Computed values

In the lab, unstrained CoGeMn (Ni2In type, P63/mmc) shows a saturation moment per atom of 0.92 μB. PBEsol+SOC gives Ni2In-type CoGeMn ((10-10)-plane biaxial strain: +2.4%) a net spin moment of 1.14 Bohr magnetons per atom.
vdW-DF-cx predicts that Cr3Co6In2Ga (Immm) has a net spin moment of 0.77 Bohr magnetons per atom.